DFT results

HSE06 run on MoCu3RuNi3 in Amm2 finished: mean density of states in a window of roughly ±0.4 eV centred on EF = 0.389 states/eV per atom, spin polarization near EF = -4.78 %, largest atomic spin magnetic moment = 1.517 μ_B